Calculations on the (101) surface of Fe3Pt2 (space group I4/mmm) (7.9 Å film) with WC (remark: doubtful: it includes the strain energy of another functional's geometry) yield a surface energy γ of 2.60 J/m^2.
With GGA-PBEsol, we obtain for Ge substituting for Sb in NaBeSb (space group P63/mmc) (1 in 8) (remark: doubtful: the moment doesn't fit the electron count, so bands are partly filled on this k-mesh) a total magnetization of the cell of 0.507 Bohr magnetons and a maximum local spin moment of 0.062 Bohr magnetons.
Calculations on the (10-10) surface plane of Au4MgCa2Sr (space group R-3m) (5.7 Å film) with PET-OMAD-S (machine-learned potential) yield a surface energy γ of 0.67 J/m^2.
With GGA-PBEsol, we obtain for the (1 0 0) surface plane of Pr2O2Te (space group I4/mmm) (7.9 Å film) a density of electronic states g(E) within roughly 0.2 eV on either side of the Fermi level of 2.586 states/eV per atom, a spin polarization near E_F of 100 % and a maximum local spin moment of 1.844 Bohr magnetons.
With PET-OMat-S (machine-learned potential), we obtain for Pd4Cu3Al2 (space group P-3m1) a bulk modulus of 152 GPa.
With r²SCAN, we obtain for In3Ti2 (space group P4/m) a density of electronic states g(E) within roughly 0.2 eV on either side of the Fermi level of 0.593 states/eV per atom.
Calculations on GaSF (space group P3m1) with rVV10 yield a calculated E_g of 2.72 eV.
With HSE, we obtain for neutral F in an interstitial position (F_i) in Pt3SnSe8 (space group C2/m) (24-atom cell) a calculated maximum bandgap in the neighbourhood of the Fermi energy of 0.451 eV and a calculated ε(lowest unoccupied) − ε(highest occupied) of 0.000 eV.